Task: estimate the DFT-PBE result for wurtzite InSb (under uniaxial strain of +2.4% in the [1-100] direction).
Answer: lowest zone-centre optic mode frequency (negative when imaginary) 30.95 1/cm

Task: estimate the PET-OMat-S (machine-learned potential) result for SnGeTe2 (P4/mmm) (+2% biaxial strain in (100), no Poisson relaxation).
Answer: lowest zone-centre optic mode frequency (negative when imaginary) -112.8 1/cm

Q: What does DFT-PBE give for MgZn2Se3 (P3m1)?
A: The lowest zone-centre optic mode frequency (negative when imaginary) is 40.90 1/cm.

Q: What does PET-MAD-S 1.6 (machine-learned potential) give for GeSn5C2 (R3m)?
A: The lowest zone-centre optic mode frequency (negative when imaginary) is 13.67 1/cm.

Task: estimate the PET-MAD-S 1.6 (machine-learned potential) result for InGaAlAs3 (P3m1).
Answer: lowest zone-centre optic mode frequency (negative when imaginary) 47.72 1/cm

Q: What does MACE-MPA-0+D3(BJ) (machine-learned potential) give for wurtzite MgO?
A: The lowest zone-centre optic mode frequency (negative when imaginary) is 182.0 1/cm.

Task: estimate the DFT-PBE result for SnSi3Ge4 (Amm2) (-3% biaxial strain in the (001) plane, other dimensions held).
Answer: lowest zone-centre optic mode frequency (negative when imaginary) 37.02 1/cm

Q: What does PBE+D3 give for LiAgClBr (P4/mmm) (+1.2% biaxial strain in the (100) plane)?
A: The lowest zone-centre optic mode frequency (negative when imaginary) is -130.8 1/cm.

Task: estimate the DFT-PBE result for AgInPCl (P3m1) (+3% biaxial strain parallel to (10-10)).
Answer: lowest zone-centre optic mode frequency (negative when imaginary) 17.29 1/cm

Q: What does SevenNet-l3i5 (machine-learned potential) give for rhombohedral BiFeO3 (external pressure of 2.5 GPa)?
A: The lowest zone-centre optic mode frequency (negative when imaginary) is 97.10 1/cm.

Q: What does DFT (LDA) give for Ga4PNSb2 (I-4)?
A: The lowest zone-centre optic mode frequency (negative when imaginary) is 73.42 1/cm.

In the lab, ZnSe (F-43m) shows an electronic permittivity of 5.7.
Task: estimate the PBE+D3(BJ) result for ZnSe (P4/nmm).
Answer: lowest zone-centre optic mode frequency (negative when imaginary) 82.91 1/cm and average high-frequency dielectric constant 7.686

Task: estimate the PET-OMat-S (machine-learned potential) result for Cu2SbBr (R-3m).
Answer: lowest zone-centre optic mode frequency (negative when imaginary) -50.01 1/cm

Q: What does DFT-PBEsol give for MgZn3O4 (Pmm2) (external pressure of 10 GPa)?
A: The lowest zone-centre optic mode frequency (negative when imaginary) is 84.72 1/cm.

Task: estimate the MACE-MPA-0 (machine-learned potential) result for an atomically thin sheet of NbTeSe.
Answer: lowest zone-centre optic mode frequency (negative when imaginary) 105.9 1/cm

Q: What does PET-OMAD-S (machine-learned potential) give for Pb5C4Ge (P3m1)?
A: The lowest zone-centre optic mode frequency (negative when imaginary) is 21.89 1/cm.

Q: What does PBE+D3(BJ) give for Se (P3121) (+2% biaxial strain parallel to (0001))?
A: The lowest zone-centre optic mode frequency (negative when imaginary) is 120.8 1/cm.

Experimentally, ThO2 (Fm-3m) has an electronic permittivity of 4.3 (square of refractive index above lattice frequencies) and a refractive index of 2.2 (thorianite, fluorite type, at 589 nm, natural mineral, index varies).
Q: What does r2SCAN+D3(BJ)-ATM give for thorianite (ThO2)?
A: The lowest zone-centre optic mode frequency (negative when imaginary) is 273.7 1/cm, the average high-frequency dielectric constant is 4.512, the long-wavelength index of refraction (isotropic average) is 2.124 and the refractive index difference n_e − n_o is 0.000.

Q: What does PBE+D3(BJ) give for ZnSn3O4 (P4mm)?
A: The lowest zone-centre optic mode frequency (negative when imaginary) is 32.49 1/cm.

Task: estimate the WC result for LaRh3B (Pm-3m) (under uniaxial strain of +2.25% in the [001] direction).
Answer: lowest zone-centre optic mode frequency (negative when imaginary) 59.63 1/cm

Q: What does PBE+D4 give for InBP2 (P-4m2) (+1% biaxial strain parallel to (001))?
A: The lowest zone-centre optic mode frequency (negative when imaginary) is 109.8 1/cm.

Q: What does PET-OMat-S (machine-learned potential) give for K2SbNbO6 (P4/mmm)?
A: The lowest zone-centre optic mode frequency (negative when imaginary) is -183.8 1/cm.

Task: estimate the DFT-PBE result for antiperovskite Na3OI.
Answer: lowest zone-centre optic mode frequency (negative when imaginary) 95.36 1/cm, average high-frequency dielectric constant 3.669, long-wavelength index of refraction (isotropic average) 1.915 and refractive index difference n_e − n_o 0.000

Q: What does DFT-PBE give for La2O2Te (I4/mmm) (-2% biaxial strain parallel to (001))?
A: The lowest zone-centre optic mode frequency (negative when imaginary) is 74.21 1/cm and the average high-frequency dielectric constant is 7.174.